Simulation summary

an unsupported 6-cation-layer HfO2 (010) slab cleaved from the monoclinic P21/c phase (each surface carrying 1 added NH3 per 26 Å²) was studied in r²SCAN+rVV10 (remark: not checked against measurements), where its in-plane surface stress τ in the direction of the 5.09 Å cell vector (positive in tension) equals -0.12 N/m, its in-plane surface stress normal to the 5.09 Å lattice vector (positive = tensile) equals 1.77 N/m and its magnitude of the shear component of the surface stress along the 5.09 Å axis equals 1.32 N/m.